DFT results

When PtPdAgAl (P4mm) is calculated with hybrid DFT (HSE06), the average DOS within approximately ±0.4 eV of the Fermi level is 0.221 states/eV per atom.